LaCaNaBr6 [P3, #143]
functional: PBEsol
bulk modulus: 35 GPa

C15 Fe2Zr [Fd-3m, #227], (001) plane strained biaxially by -1.5%
functional: PBEsol
magnetic moment per atom: 0.94 Bohr magnetons per atom
experiment: unstrained Fe2Zr (C15, Fd-3m): saturation moment per atom = 1.07 μB